Calculated properties

Formula	Symmetry	System	Method	Result
Zr₄BN₃	#221	-	r2SCAN meta-GGA	electronic density of states near the Fermi level (within about 0.2 eV) 0.300 states/eV per atom
TiV₂N	#129	-	DFT-LDA	electronic density of states near the Fermi level (within about 0.2 eV) 0.753 states/eV per atom
Co₄Pt	#71	fixed Co₄Ni cell	HSE06 hybrid DFT	electronic density of states near the Fermi level (within about 0.2 eV) 0.337 states/eV per atom; degree of spin polarisation around E_F -35.31 %; maximum site-projected spin moment 2.203 μ_B
CaAuLi	Imm2	at 4.5 GPa	HSE06 hybrid DFT	electronic density of states near the Fermi level (within about 0.2 eV) 0.380 states/eV per atom
ordered Hf₁.₅Zr₀.₅Sn	#115	-	r2SCAN meta-GGA	electronic density of states near the Fermi level (within about 0.2 eV) 0.664 states/eV per atom
V6N	P-31m	-	optB88-vdW	electronic density of states near the Fermi level (within about 0.2 eV) 1.388 states/eV per atom
MnNi₅	#65	shear strain of +3.38% between the [100] and [010] directions	r²SCAN+rVV10	electronic density of states near the Fermi level (within about 0.2 eV) 0.658 states/eV per atom; degree of spin polarisation around E_F -55.07 %; maximum site-projected spin moment 3.581 μ_B; total energy per atom referenced to zero strain 5.875 meV per atom; shear stress 5.059 GPa
ZrAgGa2	P4/mmm	-	r2SCAN meta-GGA	electronic density of states near the Fermi level (within about 0.2 eV) 0.332 states/eV per atom; average Fermi velocity 6.792 10⁵ m/s
CSi3	Cm	-	DFT-LDA	electronic density of states near the Fermi level (within about 0.2 eV) 0.109 states/eV per atom
Au₇Cu	#225	-	SG4	electronic density of states near the Fermi level (within about 0.2 eV) 0.314 states/eV per atom
Y2InSi	Amm2	-	DFT-LDA	electronic density of states near the Fermi level (within about 0.2 eV) 0.699 states/eV per atom
DyWO4	Cmmm	-	PBEsol+SOC	electronic density of states near the Fermi level (within about 0.2 eV) 1.047 states/eV per atom; maximum site-projected spin moment 4.621 μ_B; max. abs. orbital moment on a single atom 2.877 μ_B
Ta2WTi	Fm-3m	-	MS2	electronic density of states near the Fermi level (within about 0.2 eV) 1.426 states/eV per atom; average Fermi velocity 4.684 10⁵ m/s
Hf₂V₂CN₃	#123	-	DFT-LDA	electronic density of states near the Fermi level (within about 0.2 eV) 0.666 states/eV per atom; degree of spin polarisation around E_F 13.15 %
TiAuAl	#194	-	DFT (PBEsol)	electronic density of states near the Fermi level (within about 0.2 eV) 0.908 states/eV per atom; arithmetic mean of the Voigt and Reuss shear moduli 61.04 GPa; Hill Young's modulus E_H 160.5 GPa; single-crystal elastic constant C11 266.3 GPa; single-crystal elastic constant C12 111.3 GPa; single-crystal elastic constant C13 98.16 GPa
TiCr₂	#227	shear strain of +2.25% between the [001] and [110] directions	WC	electronic density of states near the Fermi level (within about 0.2 eV) 0.553 states/eV per atom